{"compound": "AlMnSi", "space_group": "P42/mmc", "method": "r2SCAN meta-GGA", "remark": "doubtful", "c44 [GPa]": 81.76, "Hill-averaged Poisson ratio": 0.214, "vL (polycrystal) [km s⁻¹]": 7.405, "polycrystalline shear wave velocity [km s⁻¹]": 4.466, "ΘD (elastic) [K]": 599.5}
{"compound": "Nb4Au intermetallic", "space_group": "I4/m", "method": "PET-OMAD-S (machine-learned potential)", "c44 [GPa]": 54.53, "Hill-averaged Poisson ratio": 0.368, "vL (polycrystal) [km s⁻¹]": 4.606, "polycrystalline shear wave velocity [km s⁻¹]": 2.106, "ΘD (elastic) [K]": 272.9}
{"compound": "tungsten molybdenum silicide W2MoSi", "space_group": "P42/mmc", "method": "PET-OMAD-S (machine-learned potential)", "c44 [GPa]": 104.9, "Hill-averaged Poisson ratio": 0.291, "vL (polycrystal) [km s⁻¹]": 5.566, "polycrystalline shear wave velocity [km s⁻¹]": 3.021, "ΘD (elastic) [K]": 410.5}
{"compound": "GeS2Se2Zr", "space_group": "P-3m1", "method": "rVV10", "c44 [GPa]": 6.45, "Hill-averaged Poisson ratio": 0.286}
{"compound": "Ta4CP2N", "space_group": "P-3m1", "method": "PET-OMat-S (machine-learned potential)", "c44 [GPa]": 165.6, "Hill-averaged Poisson ratio": 0.296, "vL (polycrystal) [km s⁻¹]": 5.334, "polycrystalline shear wave velocity [km s⁻¹]": 2.869, "ΘD (elastic) [K]": 400.4}
{"compound": "chalcopyrite lithium thioindate", "method": "PET-OMat-S+D3(BJ) (machine-learned potential)", "c44 [GPa]": 25.78, "Hill-averaged Poisson ratio": 0.324, "vL (polycrystal) [km s⁻¹]": 4.299, "polycrystalline shear wave velocity [km s⁻¹]": 2.196, "ΘD (elastic) [K]": 260.9}
{"compound": "lanthanum titanium niobium germanide La2TiNbGe2", "space_group": "P-4m2", "method": "PET-OMat-S (machine-learned potential)", "c44 [GPa]": 27.87, "Hill-averaged Poisson ratio": 0.319, "vL (polycrystal) [km s⁻¹]": 3.868, "polycrystalline shear wave velocity [km s⁻¹]": 1.995, "ΘD (elastic) [K]": 230.0}
{"compound": "VNbMoP3", "space_group": "R3", "method": "PET-MAD-S 1.6 (machine-learned potential)", "c44 [GPa]": 170.3, "Hill-averaged Poisson ratio": 0.216, "vL (polycrystal) [km s⁻¹]": 7.450, "polycrystalline shear wave velocity [km s⁻¹]": 4.483, "ΘD (elastic) [K]": 604.7}
{"compound": "molybdenum cobalt silicide MoCoSi", "space_group": "P-62m", "method": "MACE-MPA-0 (machine-learned potential)", "c44 [GPa]": 173.3, "Hill-averaged Poisson ratio": 0.318, "vL (polycrystal) [km s⁻¹]": 7.048, "polycrystalline shear wave velocity [km s⁻¹]": 3.644, "ΘD (elastic) [K]": 525.1}
{"compound": "AlB3GaSb5", "space_group": "R3m", "method": "PET-OMAD-S (machine-learned potential)", "c44 [GPa]": 32.17, "Hill-averaged Poisson ratio": 0.277, "empirically estimated Vickers hardness [GPa]": 5.684, "vL (polycrystal) [km s⁻¹]": 4.656, "polycrystalline shear wave velocity [km s⁻¹]": 2.587, "ΘD (elastic) [K]": 307.1}
{"compound": "magnesium tin sulfide Mg6SnS8", "space_group": "Fm-3m", "method": "DFT (PBEsol)", "c44 [GPa]": 45.99, "Hill-averaged Poisson ratio": 0.218, "vL (polycrystal) [km s⁻¹]": 6.391, "polycrystalline shear wave velocity [km s⁻¹]": 3.838, "ΘD (elastic) [K]": 476.2}
{"compound": "BaCaMg intermetallic", "space_group": "I4mm", "method": "PET-OMat-S (machine-learned potential)", "c44 [GPa]": 12.73, "Hill-averaged Poisson ratio": 0.249, "vL (polycrystal) [km s⁻¹]": 3.138, "polycrystalline shear wave velocity [km s⁻¹]": 1.813, "ΘD (elastic) [K]": 172.7}